DFT results

With LAK ΔSCF on r²SCAN geometries, we obtain for an O atom (neighbours Zn at 1.98 Å (which has 6 O), Zn at 2.00 Å (4 O), In at 2.17 Å (5 O), In at 2.18 Å (6 O)) in amorphous phase of InGaZnO₄ (270 K/ps quench) (defect-free, quenched sample 7) (remark: not checked against measurements; a learned potential made the glass) a ΔEB(O 1s) with respect to the pristine-film O average of -0.01 eV.